DFT results

* NiHf₂S₄ (Cm): r2SCAN meta-GGA E(VB) − E(VB−1) 0.17 eV
* C12H16N2O4S2 (P21): r2SCAN+rVV10 E(VB) − E(VB−1) 0.00 eV
* Li4PdSnO6 (C2): r2SCAN meta-GGA E(VB) − E(VB−1) 0.11 eV
* CaSbF₅ (C2/c): r2SCAN meta-GGA E(VB) − E(VB−1) 0.64 eV
* double perovskite strontium zinc tungstate (P2₁/c): r2SCAN meta-GGA E(VB) − E(VB−1) 0.00 eV
* double perovskite Ca₂GaNbO₆: r2SCAN meta-GGA E(VB) − E(VB−1) 0.00 eV
* C5H5N5 (P21/c): r2SCAN+rVV10 E(VB) − E(VB−1) 0.05 eV
* Sr₂AlGeAs (P2₁/m): r2SCAN+rVV10 E(VB) − E(VB−1) 0.48 eV
* Tl₂Ta₂(HP₅O₁₆)(PO₄)₂ (P2₁/m): r2SCAN meta-GGA E(VB) − E(VB−1) 0.00 eV
* tetragonal double perovskite Sr₂CdWO₆ (I4/m): r2SCAN meta-GGA E(VB) − E(VB−1) 0.09 eV
* K₂NaTlO₃ (P2₁/c): r2SCAN meta-GGA E(VB) − E(VB−1) 0.00 eV
* Na₃CuTi₂S₆ (C2/m): r2SCAN meta-GGA E(VB) − E(VB−1) 0.18 eV